{"compound": "HfGe2N4", "space_group": "P-3m1", "system": "(0001)-oriented surface", "method": "r2SCAN+rVV10", "ionization potential [eV]": 6.59}
{"compound": "alpha-PtO2", "space_group": "P-3m1", "system": "(0001)-oriented surface", "method": "rev-vdW-DF2", "ionization potential [eV]": 7.15}
{"compound": "AuRaAs", "space_group": "Cmcm", "system": "(1 0 0)-oriented surface", "method": "r2SCAN+rVV10", "ionization potential [eV]": 3.67}
{"compound": "AuAgO2", "space_group": "C2/m", "system": "(1 0 0)-oriented surface", "method": "r2SCAN+rVV10", "ionization potential [eV]": 5.66}
{"compound": "LuSBr", "space_group": "Pmmn", "system": "(0 0 1)-oriented surface", "method": "r2SCAN+D4", "ionization potential [eV]": 7.07}
{"compound": "BaTlOBr", "space_group": "Pmmn", "system": "(1 1 1)-oriented surface", "method": "rev-vdW-DF2", "ionization potential [eV]": 4.22}
{"compound": "CdGeI3", "space_group": "P-31m", "system": "(10-11)-oriented surface", "method": "r2SCAN+D4", "ionization potential [eV]": 5.33}
{"compound": "Mg2I3", "space_group": "P-31m", "system": "(21-30)-oriented surface", "method": "r2SCAN+rVV10", "ionization potential [eV]": 4.11}